crystal; system; method; remark; result
In-Ga-Zn oxide (amorphous, 2:3:1 metal atomic ratio); O atom (bonded to 1 In, 1 Ga and 1 Zn at 1.82 to 2.08 Å), quenched sample no. 8, free of defects; HSE06 on r2SCAN geometries; "such values missed their lab check; a learned potential made the glass"; quadrupole coupling C_Q of ¹⁷O 5.67 MHz
In-Ga-Zn oxide (amorphous, 3:2:1 metal atomic ratio); "O atom (bonded to 1 In and 2 Ga; 3.50 Å from the defect) at interstitial H (charge -1; as H on metal; nearest metals Ga at 1.7 Å, Zn at 1.7 Å, Ga at 2.4 Å, In at 2.9 Å and In at 2.9 Å)"; HSE06 on r2SCAN geometries; "such values missed their lab check; a learned potential made the glass; usually not the lowest form at this charge"; quadrupole coupling C_Q of ¹⁷O 4.65 MHz
amorphous Ga-Zn-O with Ga:Zn = 5:1; "O atom (bonded to 3 Ga; 3.42 Å from the defect) at an O vacancy holding one H (charge -1; as H on metal; the missing O was bonded to 3 Ga and 1 Zn; nearest metals Ga at 1.6 Å, Ga at 1.7 Å, Ga at 2.3 Å, Zn at 2.6 Å and Ga at 3.4 Å)"; LAK on r2SCAN geometries; "such values missed their lab check; a learned potential made the glass; metals trap two of the electrons"; quadrupole coupling C_Q of ¹⁷O 4.74 MHz
amorphous-phase Ga2O3; "O atom (bonded to 3 Ga; 2.62 Å from the defect) at an O vacancy holding one H (charge -1; as H on metal; the missing O was bonded to 3 Ga; nearest metals Ga at 1.5 Å, Ga at 1.7 Å, Ga at 2.0 Å, Ga at 3.1 Å and Ga at 3.3 Å)"; DFT (r2SCAN); "such values missed their lab check; a learned potential made the glass; metals trap two of the electrons"; "quadrupole coupling C_Q of ¹⁷O 6.46 MHz; field-gradient asymmetry η 0.23"
amorphous In-Zn-O with In:Zn = 1:3; "O atom (bonded to 1 In and 2 Zn; to 1 In and 3 Zn without the defect; 2.91 Å from the defect) at interstitial H (charge -1; as a hydroxyl; nearest metals Zn at 2.2 Å, Zn at 2.4 Å, Zn at 2.5 Å, Zn at 2.5 Å and Zn at 2.6 Å)"; LAK on r2SCAN geometries; "such values missed their lab check; a learned potential made the glass; it may ionize in a larger cell; metals trap two of the electrons, and in HSE06 such forms are almost never as stable as charge +1"; quadrupole coupling C_Q of ¹⁷O 4.86 MHz
In-Ga-Zn oxide (amorphous, 3:1:1 metal atomic ratio); O atom (bonded to 4 In at 2.10 to 2.19 Å), quenched sample no. 5, free of defects; HSE06 on r2SCAN geometries; "such values missed their lab check; a learned potential made the glass"; quadrupole coupling C_Q of ¹⁷O -1.40 MHz
In-Ga-Zn oxide (amorphous, 1:2:1 metal atomic ratio); "O atom (bonded to 2 Ga and 1 Zn; 3.73 Å from the defect) at interstitial H (charge -1; as a hydroxyl; nearest metals Ga at 2.4 Å, Ga at 2.4 Å, In at 2.8 Å, Ga at 2.9 Å and Ga at 3.0 Å)"; LAK on r2SCAN geometries; "such values missed their lab check; a learned potential made the glass; it may ionize in a larger cell; metals trap two of the electrons, and in HSE06 such forms are almost never as stable as charge +1; includes a lasting rearrangement of the glass"; quadrupole coupling C_Q of ¹⁷O 4.83 MHz
amorphous In-Zn oxide (In:Zn = 2:1); "O atom (bonded to 2 In and 2 Zn; to 1 In and 3 Zn without the defect; 3.99 Å from the defect) at interstitial H (charge +1; as a hydroxyl; nearest metals In at 2.6 Å, In at 2.6 Å, In at 2.9 Å, In at 3.4 Å and In at 3.5 Å)"; HSE06 on r2SCAN geometries; "such values missed their lab check; a learned potential made the glass"; quadrupole coupling C_Q of ¹⁷O 1.99 MHz
amorphous Ga-Zn-O with Ga:Zn = 2:1; "O atom (bonded to 2 Ga and 1 Zn; 3.54 Å from the defect) at interstitial H (charge +1; as a hydroxyl; nearest metals Ga at 2.4 Å, Zn at 2.5 Å, Zn at 2.6 Å, Ga at 2.7 Å and Ga at 3.0 Å)"; HSE06 on r2SCAN geometries; "such values missed their lab check; a learned potential made the glass; includes a lasting rearrangement of the glass"; quadrupole coupling C_Q of ¹⁷O 6.41 MHz
amorphous In-Ga oxide (In:Ga = 2:1); O atom (bonded to 3 In and 1 Ga at 1.90 to 2.42 Å), defect-free, quenched sample 5; DFT (r2SCAN); "such values missed their lab check; a learned potential made the glass"; "quadrupole coupling C_Q of ¹⁷O -3.48 MHz; field-gradient asymmetry η 0.48"
amorphous Ga-Zn-O with Ga:Zn = 1:5; "O atom (bonded to 1 Ga and 3 Zn; 3.78 Å from the defect) at interstitial H (charge +1; as a hydroxyl; nearest metals Zn at 2.4 Å, Zn at 2.6 Å, Zn at 3.1 Å, Ga at 3.1 Å and Zn at 3.1 Å)"; HSE06 on r2SCAN geometries; "such values missed their lab check; a learned potential made the glass"; quadrupole coupling C_Q of ¹⁷O -3.39 MHz
InGaZnO4 in a low-density amorphous state at 4.75 g/cm³; "O atom (bonded to 2 Ga and 1 Zn; 2.78 Å from the defect) at an O vacancy (charge +2; the missing O was bonded to 2 Ga and 2 Zn; nearest metals Ga at 1.7 Å, Zn at 2.1 Å, Ga at 2.5 Å, Zn at 2.7 Å and Ga at 3.1 Å)"; LAK on r2SCAN geometries; "such values missed their lab check; a learned potential made the glass; includes a lasting rearrangement of the glass"; quadrupole coupling C_Q of ¹⁷O 4.66 MHz
amorphous Ga-Zn oxide (Ga:Zn = 1:1); "O atom (of a hydroxyl; neighbours Zn at 1.99 Å (which has 4 O), Zn at 2.01 Å (4 O), Zn at 2.18 Å (3 O); H at 0.992 Å; 0.99 Å from the defect) at interstitial H (charge -1; as a hydroxyl; nearest metals Zn at 2.3 Å, Zn at 2.5 Å, Zn at 2.6 Å, Zn at 2.6 Å and Ga at 2.8 Å)"; HSE06 on r2SCAN geometries; "such values missed their lab check; a learned potential made the glass; metals trap two of the electrons; the sign means little, as η is near 1"; "quadrupole coupling C_Q of ¹⁷O 4.42 MHz; field-gradient asymmetry η 0.93"
In-Ga-Zn oxide (amorphous, 2:1:3 metal atomic ratio); O atom (bonded to 2 In and 2 Zn at 2.03 to 2.32 Å), quenched sample no. 6, free of defects; DFT (r2SCAN); "such values missed their lab check; a learned potential made the glass"; "quadrupole coupling C_Q of ¹⁷O -2.55 MHz; field-gradient asymmetry η 0.83"
In-Ga-Zn oxide (amorphous, 1:1:2 metal atomic ratio); "O atom (bonded to 2 In and 1 Ga; 3.39 Å from the defect) at interstitial H (charge +1; as a hydroxyl; nearest metals Zn at 2.3 Å, Zn at 2.4 Å, Ga at 2.8 Å, Zn at 3.1 Å and Ga at 3.2 Å)"; DFT (r2SCAN); "such values missed their lab check; a learned potential made the glass"; "quadrupole coupling C_Q of ¹⁷O 4.39 MHz; field-gradient asymmetry η 0.72"
amorphous In-Ga-O with In:Ga = 1:5; "O atom (bonded to 3 Ga; 2.96 Å from the defect) at an O vacancy (charge 0; the missing O was bonded to 1 In and 2 Ga; nearest metals Ga at 1.3 Å, Ga at 1.4 Å, In at 2.6 Å, Ga at 3.3 Å and In at 3.7 Å)"; DFT (r2SCAN); "such values missed their lab check; a learned potential made the glass"; "quadrupole coupling C_Q of ¹⁷O 5.59 MHz; field-gradient asymmetry η 0.34"
amorphous In-Ga-Zn oxide (In:Ga:Zn = 2:1:2); "O atom (bonded to 1 In, 2 Ga and 1 Zn; 2.65 Å from the defect) at an O vacancy holding one H (charge +1; as H on metal; the missing O was bonded to 2 In and 1 Zn; nearest metals In at 2.1 Å, Zn at 2.5 Å, Zn at 2.6 Å, In at 2.7 Å and Zn at 3.2 Å)"; DFT (r2SCAN); "such values missed their lab check; a learned potential made the glass"; "quadrupole coupling C_Q of ¹⁷O 2.08 MHz; field-gradient asymmetry η 0.49"
In-Ga-Zn oxide (amorphous, 1:4:1 metal atomic ratio); "O atom (bonded to 1 In, 2 Ga and 1 Zn; 2.75 Å from the defect) at an O vacancy holding two H (charge +2; as one H on metal and a hydroxyl; the missing O was bonded to 3 Ga and 1 Zn; nearest metals Ga at 1.8 Å, Ga at 2.0 Å, Ga at 2.4 Å, Zn at 2.7 Å and Ga at 3.5 Å)"; DFT (r2SCAN); "such values missed their lab check; a learned potential made the glass"; "quadrupole coupling C_Q of ¹⁷O -2.63 MHz; field-gradient asymmetry η 0.50"
amorphous In-Zn-O with In:Zn = 5:1; "O atom (bonded to 4 In; 2.70 Å from the defect) at interstitial H (charge -1; as H on metal; nearest metals In at 1.8 Å, In at 2.2 Å, In at 2.8 Å, In at 3.0 Å and In at 3.3 Å)"; HSE06 on r2SCAN geometries; "such values missed their lab check; a learned potential made the glass; the structure isn't a minimum in HSE06; usually not the lowest form at this charge"; quadrupole coupling C_Q of ¹⁷O 1.85 MHz
amorphous In-Ga-O with In:Ga = 1:1; "O atom (bonded to 3 Ga; 2.44 Å from the defect) at an O vacancy (charge +2; the missing O was bonded to 1 In and 3 Ga; nearest metals Ga at 2.2 Å, Ga at 2.3 Å, Ga at 2.3 Å, In at 2.7 Å and Ga at 3.0 Å)"; LAK on r2SCAN geometries; "such values missed their lab check; a learned potential made the glass"; quadrupole coupling C_Q of ¹⁷O 6.21 MHz
In-Ga-Zn oxide (amorphous, 1:3:2 metal atomic ratio); "O atom (bonded to 1 In and 2 Zn; 3.95 Å from the defect) at an O vacancy (charge 0; the missing O was bonded to 2 In, 1 Ga and 1 Zn; nearest metals In at 1.8 Å, Zn at 1.9 Å, In at 2.3 Å, Zn at 3.2 Å and Ga at 3.2 Å)"; DFT (r2SCAN); "such values missed their lab check; a learned potential made the glass; includes a lasting rearrangement of the glass"; "quadrupole coupling C_Q of ¹⁷O 5.65 MHz; field-gradient asymmetry η 0.53"
amorphous In-Zn-O with In:Zn = 1:5; "O atom (bonded to 4 Zn; 3.99 Å from the defect) at an O vacancy (charge 0; the missing O was bonded to 1 In and 3 Zn; nearest metals Zn at 1.7 Å, In at 1.8 Å, Zn at 2.1 Å, Zn at 2.2 Å and Zn at 3.2 Å)"; DFT (r2SCAN); "such values missed their lab check; a learned potential made the glass; includes a lasting rearrangement of the glass"; "quadrupole coupling C_Q of ¹⁷O 2.45 MHz; field-gradient asymmetry η 0.46"
amorphous In-Zn-O with In:Zn = 1:1; "O atom (of a hydroxyl; neighbours Zn at 1.98 Å (which has 3 O), In at 2.30 Å (6 O), Zn at 2.40 Å (5 O); H at 0.991 Å; 0.99 Å from the defect) at interstitial H (charge -1; as a hydroxyl; nearest metals Zn at 2.3 Å, In at 2.5 Å, Zn at 2.5 Å, Zn at 2.7 Å and In at 3.0 Å)"; LAK on r2SCAN geometries; "such values missed their lab check; a learned potential made the glass; it may ionize in a larger cell; metals trap two of the electrons, and in HSE06 such forms are almost never as stable as charge +1; includes a lasting rearrangement of the glass"; "quadrupole coupling C_Q of ¹⁷O 5.20 MHz; field-gradient asymmetry η 0.80"
amorphous Ga-Zn-O with Ga:Zn = 1:2; "O atom (bonded to 2 Ga and 1 Zn; 2.81 Å from the defect) at interstitial H (charge -1; as H on metal; nearest metals Ga at 1.6 Å, Ga at 2.4 Å, Zn at 3.0 Å, Zn at 3.2 Å and Zn at 3.3 Å)"; LAK on r2SCAN geometries; "such values missed their lab check; a learned potential made the glass; usually not the lowest form at this charge; includes a lasting rearrangement of the glass"; quadrupole coupling C_Q of ¹⁷O 4.38 MHz
amorphous In-Ga-O with In:Ga = 1:2; "O atom (bonded to 2 In and 2 Ga; to 1 In and 2 Ga without the defect; 3.46 Å from the defect) at interstitial H (charge -1; as a hydroxyl; nearest metals Ga at 2.4 Å, Ga at 2.4 Å, Ga at 2.5 Å, In at 2.6 Å and Ga at 3.1 Å)"; LAK on r2SCAN geometries; "such values missed their lab check; a learned potential made the glass; metals trap two of the electrons, and in HSE06 such forms are almost never as stable as charge +1; includes a lasting rearrangement of the glass"; quadrupole coupling C_Q of ¹⁷O 3.03 MHz
In-Ga-Zn oxide (amorphous, 1:1:4 metal atomic ratio); "O atom (bonded to 4 Zn; 3.44 Å from the defect) at an O vacancy (charge +2; the missing O was bonded to 1 Ga and 3 Zn; nearest metals Ga at 1.8 Å, Zn at 2.0 Å, Zn at 2.3 Å, Zn at 2.5 Å and Ga at 2.9 Å)"; DFT (r2SCAN); "such values missed their lab check; a learned potential made the glass"; "quadrupole coupling C_Q of ¹⁷O -2.27 MHz; field-gradient asymmetry η 0.17"